First-principles data

r2SCAN gives Mg5ZnIn6 [Immm] a colour parameter L* of 94, an a* (CIELAB colour) of 0.00, a yellowness (b*) of -1 and a chroma in the CIE L*a*b* colour space of 1.
r2SCAN predicts that Pd3Cu3Ag [No. 176] has a colour parameter L* of 82, an a* (CIELAB colour) of 1, a yellowness (b*) of 3 and a chroma in the CIE L*a*b* colour space of 3.
r2SCAN predicts that Mn2CuAl3 [No. 123] has a colour parameter L* of 79, an a* (CIELAB colour) of 3, a yellowness (b*) of 1 and a chroma in the CIE L*a*b* colour space of 3.
r2SCAN gives TiCoPtGa [F-43m] a colour parameter L* of 78, an a* (CIELAB colour) of -3, a yellowness (b*) of 3 and a chroma in the CIE L*a*b* colour space of 4.
r2SCAN gives Ti6Sn2Si [No. 189] a colour parameter L* of 73, an a* (CIELAB colour) of 3, a yellowness (b*) of -6 and a chroma in the CIE L*a*b* colour space of 6.
r²SCAN+rVV10 gives Sc3SbTe2 [C2/c] a colour parameter L* of 61, an a* (CIELAB colour) of 1, a yellowness (b*) of -5 and a chroma in the CIE L*a*b* colour space of 5.
r2SCAN gives Y4ScSe5 [No. 87] a colour parameter L* of 79, an a* (CIELAB colour) of 2, a yellowness (b*) of 48 and a chroma in the CIE L*a*b* colour space of 48.
r2SCAN gives Cu2O2F [I4/mmm] a colour parameter L* of 79, an a* (CIELAB colour) of -4, a yellowness (b*) of 20 and a chroma in the CIE L*a*b* colour space of 21.
r2SCAN predicts that VPdAu [No. 107] has a colour parameter L* of 78, an a* (CIELAB colour) of 2, a yellowness (b*) of -6 and a chroma in the CIE L*a*b* colour space of 6.
r2SCAN gives Heusler Ni2NbAl a colour parameter L* of 74, an a* (CIELAB colour) of 1, a yellowness (b*) of -3 and a chroma in the CIE L*a*b* colour space of 3.
r2SCAN gives HfNiGa2 [No. 63] a colour parameter L* of 76, an a* (CIELAB colour) of 3, a yellowness (b*) of 2 and a chroma in the CIE L*a*b* colour space of 4.
r2SCAN predicts that VMo2 [No. 63] has a colour parameter L* of 82, an a* (CIELAB colour) of -1, a yellowness (b*) of 2 and a chroma in the CIE L*a*b* colour space of 2.
r2SCAN predicts that Sc3Au4Zn2 [No. 38] has a colour parameter L* of 80, an a* (CIELAB colour) of 0.00, a yellowness (b*) of 6 and a chroma in the CIE L*a*b* colour space of 6.
r2SCAN gives BaRuSi [No. 129] a colour parameter L* of 64, an a* (CIELAB colour) of -1, a yellowness (b*) of -5 and a chroma in the CIE L*a*b* colour space of 5.
r2SCAN gives AgAl5 [No. 123] a colour parameter L* of 93, an a* (CIELAB colour) of -1, a yellowness (b*) of -3 and a chroma in the CIE L*a*b* colour space of 3.
r2SCAN gives La4Sn5Si2 [P2/m] a colour parameter L* of 77, an a* (CIELAB colour) of 1, a yellowness (b*) of 1 and a chroma in the CIE L*a*b* colour space of 2.